Simulation summary

[r²SCAN on HSE06 geometries] wurtzite ZnO, complex of a Na dopant on a Zn site and a N dopant on an O site, charge +2, spin 1, about C1 symmetry, nucleus: O with 4 Zn at 1.93 to 1.98 Å, 2.99 Å from the atom with the most spin (remark: in a test radical the isotropic part was over 25% off the all-electron value): isotropic ¹⁷O hyperfine coupling a = -3.64 MHz, axial ¹⁷O hyperfine coupling b (A∥ = a + 2b) = -1.62 MHz
[r²SCAN on HSE06 geometries] θ-Al2O3 (C2/m, no. 12), complex of a Mg dopant on an Al site and a Hf dopant on an Al site, charge +1, spin 1/2, on the Al site with 6 O at a mean 1.93 Å and the Al site with 6 O at a mean 1.93 Å, about C1 symmetry, nucleus: O with 3 Al at 1.77 to 1.87 Å, 2.6 Å from the atom with the most spin (remark: HSE06, which gave the structure, may spread the hole too far; in a test radical the isotropic part was over 25% off the all-electron value): isotropic ¹⁷O hyperfine coupling a = -14.9 MHz, axial ¹⁷O hyperfine coupling b (A∥ = a + 2b) = -14.1 MHz
[DD-PBE0 on HSE06 geometries] MgO (Fm-3m, no. 225), complex of a Mg vacancy defect and a F dopant on an O site, charge 0, spin 1/2, about C4v symmetry, nucleus: O with 5 Mg at 2.01 to 2.06 Å, 3.06 Å from the atom with the most spin, mean of 4 alike (remark: HSE06, which gave the structure, may spread the hole too far): isotropic ¹⁷O hyperfine coupling a = -2.76 MHz, axial ¹⁷O hyperfine coupling b (A∥ = a + 2b) = -3.42 MHz, quadrupole coupling eQVzz/h of ¹⁷O = 1.06 MHz, net spin on the atom (in its Voronoi cell) = 0.018 electrons
[HSE06] ordered Hf0.5Zr0.5O2 (Pc, no. 7), complex of an O vacancy defect and a Sc dopant on a Hf site, polar orthorhombic phase, Hf and Zr in alternate (001) planes, charge +2, spin 1/2, on the O site with 2 Hf and 1 Zr at a mean 2.11 Å, about C1 symmetry, nucleus: O with 2 Hf at 2.14 to 2.21 Å and 2 Zr at 2.20 to 2.22 Å, 2.72 Å from the atom with the most spin: isotropic ¹⁷O hyperfine coupling a = -2.21 MHz, axial ¹⁷O hyperfine coupling b (A∥ = a + 2b) = -3.73 MHz, quadrupole coupling eQVzz/h of ¹⁷O = -1.65 MHz, field-gradient asymmetry η = 0.37, net spin on the atom (in its Voronoi cell) = 0.018 electrons, net p spin on the atom (in its PAW sphere) = 0.017 electrons
[DD-PBE0 on HSE06 geometries] β-Ga2O3, complex of a Mg dopant on a Ga site and an In dopant on a Ga site, charge 0, spin 1/2, on the Ga site with 6 O at a mean 2.00 Å and the Ga site with 6 O at a mean 2.00 Å, about C1 symmetry, nucleus: O with 2 Ga at 1.91 to 2.09 Å and 1 Mg at 2.13 Å, with the most spin: isotropic ¹⁷O hyperfine coupling a = -53.7 MHz, axial ¹⁷O hyperfine coupling b (A∥ = a + 2b) = -131 MHz, quadrupole coupling eQVzz/h of ¹⁷O = -14.3 MHz, net spin on the atom (in its Voronoi cell) = 0.885 electrons
[DD-PBE0 on HSE06 geometries] zircon-type ZrSiO4, oxygen divacancy, charge +1, spin 1/2, about C2v symmetry, nucleus: O with 1 Si at 1.65 Å and 2 Zr at 2.15 to 2.29 Å, 1.65 Å from the atom with the most spin, mean of 2 alike: isotropic ¹⁷O hyperfine coupling a = -2.03 MHz, axial ¹⁷O hyperfine coupling b (A∥ = a + 2b) = -4.64 MHz, quadrupole coupling eQVzz/h of ¹⁷O = -2.59 MHz, net spin on the atom (in its Voronoi cell) = 0.028 electrons
[DD-PBE0 on HSE06 geometries] rutile GeO2, complex of a Si dopant on a Ge site and a Ga dopant on a Ge site, charge +1, spin 1, about Cs symmetry, nucleus: O with 1 Si at 1.85 Å, 1 Ge at 2.07 Å and 1 Ga at 2.10 Å, 3.09 Å from the atom with the most spin: isotropic ¹⁷O hyperfine coupling a = -28.1 MHz, axial ¹⁷O hyperfine coupling b (A∥ = a + 2b) = -62.4 MHz, quadrupole coupling eQVzz/h of ¹⁷O = -11.6 MHz, net spin on the atom (in its Voronoi cell) = 0.810 electrons
[r²SCAN on HSE06 geometries] HfSiO4 (I41/amd, no. 141), complex of a P dopant on a Si site and a F dopant on an O site, charge +1, spin 1/2, about Cs symmetry, nucleus: O with 1 P at 1.54 Å and 2 Hf at 2.26 Å, 1.54 Å from the atom with the most spin (remark: this charge is never the stable one; in a test radical the isotropic part was over 25% off the all-electron value): isotropic ¹⁷O hyperfine coupling a = -60.6 MHz, axial ¹⁷O hyperfine coupling b (A∥ = a + 2b) = -15.3 MHz